crystal & space group & system & theory & remark & result \\
\hline
CoInF$_6$ & P$\bar{1}$ & - & r²SCAN+U & - & one-dimensional r.m.s. amplitude of vibration of cobalt atoms at 0 K 0.040 Å; one-dimensional r.m.s. amplitude of vibration of indium atoms at 0 K 0.037 Å; one-dimensional r.m.s. amplitude of vibration of fluorine atoms at 0 K 0.066 Å \\
MgZnSeS & P3m1 & - & r2SCAN & signs depend on the cell's orientation & piezoelectric polarisation per unit strain, e$_{15}$ -0.17 C/m²; piezoelectric polarisation per unit strain, e$_{22}$ 0.23 C/m²; piezoelectric polarisation per unit strain, e$_{31}$ -0.10 C/m²; piezoelectric polarisation per unit strain, e$_{33}$ 0.25 C/m² \\
Ag$_2$AlBO$_4$ & I$\bar{4}$ & - & r2SCAN & - & frequency of the most intense Raman mode 919 cm^-1; strongest Raman peak area as % of total spectral area 29; scattering efficiency of the strongest Raman line 46 ×10⁻⁹ per cm per sr; Raman efficiency summed over all modes 160 ×10⁻⁹ per cm per sr; orientationally averaged clamped-ion permittivity 4.17 \\
alpha-B$_2$O$_3$ & - & - & r2SCAN & - & mean on-site force constant Φ$_{ii}$ of B 652 N/m; mean on-site force constant Φ$_{ii}$ of O 490 N/m \\
delafossite CuScO$_2$ & R$\bar{3}$m & - & r2SCAN & - & mean on-site force constant Φ$_{ii}$ of Cu 170 N/m; mean on-site force constant Φ$_{ii}$ of Sc 236 N/m; mean on-site force constant Φ$_{ii}$ of O 218 N/m \\
TlBiTe2 & R-3m & at 300 K & r²SCAN+rVV10 & - & phonon frequency below which 50% of the heat is carried for a grain size of 100 nm 31 cm^-1; phonon frequency below which 90% of the heat is carried for a grain size of 100 nm 89 cm^-1 \\
V$_5$Ge$_3$ & P6$_3$/mcm & - & r2SCAN & - & V phonon band center 226 cm^-1; Ge phonon band center 205 cm^-1 \\
Ca$_2$Co$_3$O$_8$ & P$\bar{1}$ & evaluated at temperature T = 300 K & r²SCAN+U & - & ω at 50% κ$_{ph}$ accumulation 89 cm^-1; ω at 90% κ$_{ph}$ accumulation 215 cm^-1 \\